Formula  Symmetry  Case  Method  Result
ScFeGe  No. 139  Ge-site Zn, site fraction 1/10  PBEsol  lattice parameter a 3.877 Å; lattice parameter c 12.52 Å; mean dopant-site bond length (CN = 4) 2.452 Å; relative change in volume per atom 0.250 %
SnHg₃Se₄  No. 121  Hg-site Li (site 2 of 2), site fraction 1/12  r2SCAN  lattice parameter a 6.282 Å; lattice parameter c 12.51 Å; mean dopant-site bond length (CN = 4) 2.597 Å; relative change in volume per atom -2.196 %
Yb₂CdS₄  No. 141  Cd-site Bi, site fraction 1/4  r2SCAN  lattice parameter a 7.920 Å; relative change in volume per atom 2.061 %
Mg3Pb4S3Se4  R3m  -  HSE06  lattice parameter a 4.053 Å; lattice parameter c 71.41 Å
BeCu2SiS4  I-42m  -  HSE06  lattice parameter a 4.998 Å; lattice parameter c 10.77 Å
SnGe3O8  C2/m  Fe substituting for Ge (site 2 of 2), 1 in 9  HSE06  lattice parameter a 9.018 Å; b lattice parameter 5.872 Å; lattice parameter c 4.536 Å; mean dopant-site bond length (CN = 6) 1.921 Å; relative change in volume per atom 0.897 %
Y₄AuAsSe₂  No. 10  -  r2SCAN  lattice parameter a 7.137 Å; b lattice parameter 4.054 Å; lattice parameter c 7.218 Å
Sc3RhPt3  R-3  Pd substituting for Rh (14-fold site), 1 in 4  r2SCAN  lattice parameter a 12.25 Å; lattice parameter c 5.551 Å; mean dopant-site bond length (CN = 14) 2.970 Å; relative change in volume per atom 0.235 %